At the B2GP-PLYP-D3(BJ)//ωB97X-D3(BJ) level, the gas-phase dissociative ionization e⁻ + BMe2(OiPr) → BMe(OiPr) + CH3⁺ + 2 e⁻ (remark: not checked against measurements) shows a thermochemical threshold energy at 0 K of 14.02 eV.

At the PBE0-D3(BJ)//ωB97X-D3(BJ) level, e + CHF₂CN → H + CF₂CN+ + 2e (dissociative ionization, gas phase) (parent molecule: difluoroacetonitrile) shows a thermochemical threshold energy at 0 K of 13.43 eV.